DFT results

Task: estimate the r²SCAN result for silver substituting for zinc (next to 2 Ge and 1 Zn) in La2Zn3Ge in Pmm2, no. 25 (1 in 12).
Answer: lattice parameter a 4.210 Å, b 4.363 Å, c-axis lattice parameter 7.704 Å, ⟨dNN⟩ (dopant site, 3-fold coordination) 2.636 Å and ΔV/V (per-atom volumes) 0.588 %

Q: What does HSE06 give for sodium substituting for gold in A15 Ta3Au in Pm-3n, no. 223 (1 in 8)?
A: The N(E) within ~0.4 eV of EF is 0.864 states/eV per atom.

Q: What does SevenNet-0 (machine-learned potential) give for LuAg2O4 in I41/a, no. 88?
A: The VRH shear modulus G is 43.25 GPa, the VRH-averaged elastic modulus E is 115.7 GPa, the c11 is 179.7 GPa, the c12 is 79.82 GPa, the c13 is 80.36 GPa and the c33 is 238.6 GPa.

Task: estimate the HSE12 result for the (10-10) MgCd3Zn2S6 surface in P31m, no. 157 (17.9 Å film).
Answer: calculated band gap 3.32 eV

Task: estimate the HSE06 result for the (110) WTiO4 surface in I41md, no. 109 (11.9 Å film).
Answer: N(E) within ~0.2 eV of EF 0.297 states/eV per atom

Task: estimate the rMS-RPBEl result for Co4Ga3Al in P4/mmm, no. 123.
Answer: N(E) within ~0.2 eV of EF 0.545 states/eV per atom

Q: What does HSE06 give for the (001) ZrTa5Mo6 surface in Immm, no. 71 (6.8 Å film)?
A: The N(E) within ~0.2 eV of EF is 0.798 states/eV per atom.

Q: What does BLYP give for a (10-11) film of Fe3SnGe (about 8 Å thick (on the ordered crystal's own axes), with Ru for the outermost Fe)?
A: The E_vac − EF is 4.05 eV.

Task: estimate the PET-OMat-S (machine-learned potential) result for a neutral sulfur vacancy (next to 1 Nb and 2 W) in NbW3S6Se2 in Imm2, no. 44 (24-atom cell, from the pure elements) (remark: doubtful: it includes the strain energy of another functional's geometry).
Answer: energy of formation 3.26 eV

Task: estimate the BEEF-vdW result for chromium substituting for vanadium in Cs2VF6 in Fm-3m, no. 225 (1 in 4).
Answer: calculated largest Eg near the Fermi energy 2.676 eV and calculated highest occupied to lowest unoccupied eigenvalue gap 0.000 eV

Q: What does r²SCAN give for the (001) surface of WSTe in F-43m (5.1 Å film)?
A: The average nearest-neighbor distance is 2.511 Å, the film thickness t from the outermost nuclear positions is 3.653 Å and the min. internuclear distance is 2.358 Å.

Q: What does GGA-PBEsol give for copper substituting for zinc (site 3 of 3) in Hg3Zn3S4Se2 in Pmm2, no. 25 (1 in 6)?
A: The substitution energy E_sub is 1.43 eV.

Task: estimate the GGA-PBEsol result for a neutral H vacancy (site 1 of 2) in AgH2SO5 in P-1 (36-atom cell).
Answer: net spin magnetization integrated over the cell 0.997 Bohr magnetons and maximum atom-resolved spin moment 0.424 Bohr magnetons

Task: estimate the HSE06+D3(BJ) result for a freestanding sheet of PtV2S6 in C2/m, no. 12 (1 layer).
Answer: E_vac − EF 5.60 eV

Q: What does GGA-PBEsol give for Ta2W4GaB7 in C2 (remark: doubtful: it relaxed to a cell whose proportions differ from the given one's by over 8%)?
A: The volume is 10.5 Å³ per atom.

Q: What does r²SCAN give for a neutral cadmium vacancy in a sheet of CdI2 (36-atom cell)?
A: The E_vac − E_CBM is 6.68 eV.